First-principles data

With GLLB-SC, we obtain for Zn₂Cd₆S₇Se (#156) an effective mass of electrons of 0.16 m_e.
With DFT-r2SCAN, we obtain for CdAsP (#5) (at 0.5 gigapascals) a DOS within ~0.2 eV of E_F of 0.288 states/eV per atom.
With SOGGA, we obtain for Ag₄In₃ (#139) (at 20 gigapascals) a volume per atom of 16 Å^3/atom.
Calculations on L12 Pt₃Sn (#221) (+5.4% [110]/[001] shear strain) with DFT (LDA) yield a DOS within ~0.2 eV of E_F of 0.308 states/eV per atom, an average v_F of 3.081 10⁵ m/s, a strain energy E_s of 11.59 meV per atom and a shear stress τ of 4.467 GPa.
With PBE0@PBE, we obtain for MgZn5Te6 (P3m1) a theoretical electronic band gap of 2.9 eV.
Calculations on InGa2BSb4 (R3m) (at 4 GPa) with DFT-PBEsol yield a volume per atom of 26 Å^3/atom.
Calculations on Zn4SSe3 (Amm2) with DFT-PBEsol yield a hole conductivity effective mass (directional harmonic mean) of 0.284 m_e.
Calculations on Mn₄P₃ (#12) with DFT-PBEsol (remark: doubtful: the run may have ended in a false, metastable or unconverged electronic or spin state) yield a volume per atom of 11 Å^3/atom.